Simulation summary

hybrid DFT (HSE06) predicts that Ti2MnTl2Se6 (space group C2/m) has a computed minimum vertical gap between the valence and conduction bands of 0.99 eV and a computed band gap with SOC of 0.67 eV. hybrid DFT (HSE06) predicts that Ca3Li4Si2N6 (space group C2/m) has a computed minimum vertical gap between the valence and conduction bands of 3.60 eV and a computed band gap with SOC of 3.52 eV. r2SCAN+rVV10 predicts that Sn3Se2I2 (space group C2/m) has a computed minimum vertical gap between the valence and conduction bands of 0.68 eV and a computed band gap with SOC of 0.60 eV. r2SCAN+rVV10 predicts that LaCsTe2 (space group P63/mmc) has a computed minimum vertical gap between the valence and conduction bands of 2.34 eV and a computed band gap with SOC of 1.70 eV. hybrid DFT (HSE06) gives CaSr2O3 (space group Fddd) a computed minimum vertical gap between the valence and conduction bands of 4.89 eV and a computed band gap with SOC of 4.87 eV. hybrid DFT (HSE06) gives Mn3RbO8 (space group C2/m) a computed minimum vertical gap between the valence and conduction bands of 0.96 eV. hybrid DFT (HSE06) predicts that Bi2O2BrCl (space group P4mm) has a computed minimum vertical gap between the valence and conduction bands of 3.67 eV, a computed band gap with SOC of 2.90 eV and a computed SOC-corrected minimum direct gap of 3.26 eV. hybrid DFT (HSE06) predicts that Gd2SiBr2 (space group P-3m1) has a computed minimum vertical gap between the valence and conduction bands of 0.37 eV. DFT (r2SCAN) predicts that Ga4LaNaS8 (space group Fddd) has a computed minimum vertical gap between the valence and conduction bands of 2.57 eV. hybrid DFT (HSE06) gives CHAgO2 (space group Pccn) a computed minimum vertical gap between the valence and conduction bands of 4.35 eV and a computed band gap with SOC of 4.23 eV. hybrid DFT (HSE06) predicts that CoMgBO4 (space group Pnma) has a computed minimum vertical gap between the valence and conduction bands of 4.51 eV and a computed band gap with SOC of 4.39 eV. hybrid DFT (HSE06) gives MoLiO2 (space group R-3m) a computed minimum vertical gap between the valence and conduction bands of 2.98 eV.